Simulation summary

Task: estimate the r2SCAN+rVV10 result for neutral Sc on the Ni site (ScNi) in ScNiAlO<sub>4</sub> (Imma, No. 74) (cell size N<sub>atoms</sub> = 28) (remark: not the ground state).
Answer: cell spin magnetic moment 5 μ_B and largest local magnetic moment (spin contribution) 1.626 μ_B

Task: estimate the r2SCAN+rVV10 result for a Co-on-Ti substitution (CoTi) in columbite TiO<sub>2</sub> (substituted fraction x = 1/8).
Answer: cell spin magnetic moment 5 μ_B and largest local magnetic moment (spin contribution) 3.158 μ_B

Q: What does r²SCAN give for a Mo-on-Pb substitution (MoPb) in rock-salt PbSe (substituted fraction x = 1/16) (remark: doubtful: the moment doesn't fit the electron count, so bands are partly filled on this k-mesh)?
A: The cell spin magnetic moment is 3 μ_B and the largest local magnetic moment (spin contribution) is 2.366 μ_B.

Q: What does GGA-PBEsol give for a Mo-on-Ta substitution (MoTa) in 1:2 ordered perovskite Ba<sub>3</sub>MgTa<sub>2</sub>O<sub>9</sub> (substituted fraction x = 1/6)?
A: The cell spin magnetic moment is 1 μ_B.

Task: estimate the GGA-PBEsol result for a Ga-on-Nb substitution (GaNb) in cation-ordered rock-salt Li<sub>3</sub>NbO<sub>4</sub> (substituted fraction x = 1/4).
Answer: cell spin magnetic moment 2 μ_B and largest local magnetic moment (spin contribution) 0.472 μ_B

Q: What does r2SCAN+rVV10 give for a neutral Cr vacancy defect (VCr) in AgCr<sub>4</sub>AlS<sub>8</sub> (F-43m, No. 216) (cell size N<sub>atoms</sub> = 28) (remark: not the ground state)?
A: The cell spin magnetic moment is 18 μ_B and the largest local magnetic moment (spin contribution) is 2.871 μ_B.

Task: estimate the PBEsol+SOC result for neutral Si on the Cl site (SiCl) (site 1 of 2) in SiCl<sub>2</sub> (Pnma, No. 62) (cell size N<sub>atoms</sub> = 24).
Answer: cell spin magnetic moment 1.004 μ_B, largest local magnetic moment (spin contribution) 0.250 μ_B and largest magnitude of the atomic orbital moment μ<sub>L</sub> 0.000 μ_B

Task: estimate the HSE result for As substituting for S (next to 1 Mn and 2 Ti) in TiMnS4 (P2/m) (1 in 24).
Answer: cell spin magnetic moment 17.02 μ_B and largest local magnetic moment (spin contribution) 3.390 μ_B